Calculated properties

formula & space group & case & method & remark & result \\
\hline
palladium silicide (Pd2Si) & #189 & Be(i) center & DFT (r2SCAN) & - & Bader charge on Be 1.49 e; magnetic moment on the Be atom 0 μB; defect relaxation volume 9.0 Å3; shortest Be-Pd interatomic distance 2.30 Å; shortest Be-Si interatomic distance 2.43 Å \\
reaction Ti(N(CH3)2)2Cl2* → Ti(N(CH3)2)2Cl* + Cl* on Si-terminated C54-TiSi2(111) precovered with 8.8 Si per nm² & - & in-plane cell area 1.36 nm² & RPBE//rev-vdW-DF2 & DFT didn't follow the whole path & saddle-point energy with respect to the gaseous reactant 1.10 eV \\
hexagonal lanthana & #164 & F(O)–Vac(O), charge -3, spin 1, on the O site with 6 La at a mean 2.73 Å and the O site with 4 La at a mean 2.39 Å, about C1 symmetry, nucleus: La with 5 O at 2.36 to 3.12 Å and 1 F at 2.94 Å, 3.84 Å from the atom with the most spin & PBEsol on HSE06 geometries & the ground state is unsure & local spin population from Voronoi analysis 0.221 electrons \\
Cu(111) (clean surface) & - & surface Cu atom (bonded to 3 Cu, and to C of the adsorbate; 1.9 Å above the adsorbate-free surface's top heavy atom) beside the adsorbed product of the step AlMe* → Al* + Me* (earlier: AlMe3 monomer dissociates at its bond to Me, then the fragment gives Me to the face), adsorbate coverage of 1.14 per nm² & r2SCAN+rVV10 & the product may have lower forms & Cu-Cu bond length (min) 2.38 Å; longest Cu–Cu bond length 2.41 Å; d(Cu–C_ads) 1.91 Å \\
diamond (space group Fd-3m) doped with 1.56 at.% substitutional arsenic on carbon sites (2.8×10²¹ atoms/cm³) & - & neutral dopants in a periodic supercell, undoped r2SCAN lattice parameters, without SOC & LAK on r2SCAN geometries & not checked against measurements & dopant-induced VB edge shift (host-core reference) 0.003 eV; spectral weight P_Km(k) of the valence band edge state 97 %; As character of the VBM 2.4 %; doping-induced conduction band edge shift (aligned at the host cores) -0.220 eV; unfolded weight at the conduction band edge E_c 97 %; As contribution to the conduction band minimum 8.4 % \\
an O vacancy near the interface of amorphous Y2O3 on amorphous SiO2 & - & 0.7 Å into the amorphous Y2O3 from interface 1, total charge 0, reaction: the O vacancy + H2 → 2 H on its cations & RPBE + transition-state theory with a kT/h prefactor & one path at one site in one model; the H2 is bound to the site; not checked against measurements & base-10 logarithm of the reverse rate constant (s⁻¹) including zero-point energy at 125 °C -2.1; base-10 logarithm of the reverse rate constant (s⁻¹) including zero-point energy at 400 °C 4.3 \\
gas-phase dissociative ionization e⁻ + SbCl2(NHtBu) → SbCl(NHtBu)⁺ + Cl + 2 e⁻ & - & - & CCSD(T)//ωB97X-D3(BJ) & not checked against measurements & minimum energy thermochemically required for the reaction at 0 K 10.21 eV \\
hydrated F⁻ and NH4⁺ cleaving the Ge-Ge bond of Ge(GeH3)3-GeH3, a cluster model of Ge & - & extra explicit H2O: 3, etchant: 1 mol/L, preassociated, pathway: direct, no adduct & ωB97M-V/C-PCM//B3LYP-D4 & this method missed its lab check; no saddle was found, so a constrained structure stands in for it & Gibbs free energy of the first transition state (Ge-F bond formation and Ge-Ge bond cleavage) relative to the separated reactants at 25 °C 154.7 kJ mol⁻¹ \\
a-InGaZnO (In:Ga:Zn = 5:1:6) & - & O atom (neighbours Zn at 1.96 Å (which has 4 O), Zn at 1.98 Å (4 O), Zn at 2.03 Å (5 O), In at 2.14 Å (5 O)), quenched sample no. 7, free of defects, convolved with a 1 eV broadening function, energies calibrated on the observed peak of ZnO & r2SCAN with half a core hole & such values missed their lab check; a learned potential made the glass & oxygen K-edge XAS onset (0.25 Mb cross-section threshold) 532.08 eV; absorption-weighted mean photon energy ⟨E⟩ at the O K edge from 528 to 548 eV 538.85 eV; E_peak (O K-edge XAS, peak 1 of 2) 534.5 eV; E_peak (O K-edge XAS, 2nd of 2 peaks) 546.6 eV \\
a-InGaZnO (In:Ga:Zn = 2:1:3) & - & Zn atom (neighbours O at 1.94, 1.96, 2.01 and 2.10 Å; nearest metal Zn at 2.90 Å; 2.44 Å from the defect) at interstitial H (charge +1; as a hydroxyl; nearest metals Zn at 2.4 Å, Zn at 2.4 Å, In at 2.5 Å, In at 2.6 Å and In at 2.7 Å) & DFT (r2SCAN) & such values missed their lab check; a learned potential made the glass & C_Q(⁶⁷Zn) 30.0 MHz; EFG tensor asymmetry 0.56 \\
germanium (Ge) & #227 & ordered alloy with bismuth at a site fraction x = 1/16 on the germanium sublattice, electrically neutral F-43m cell of Ge15Bi, tensile test along [111], fully relaxed apart from the imposed strain & DFT (r2SCAN) & - & stored elastic energy at 11.9% elongation 90.8 meV atom⁻¹ \\
wurtzite zinc oxide & #186 & Li(Zn)–Mg(Zn), charge 0, spin 1/2, about Cs symmetry, nucleus: O with 3 Zn at 2.01 to 2.02 Å, with the most spin & PBEsol on HSE06 geometries & another electronic state than HSE06's & isotropic hyperfine interaction with the oxygen-17 nucleus -10.4 MHz; A_dip(¹⁷O) (A∥ = A_iso + 2A_dip) -35.6 MHz; ¹⁷O nuclear quadrupole coupling e²Qq/h -1.08 MHz; local spin population from Voronoi analysis 0.247 electrons \\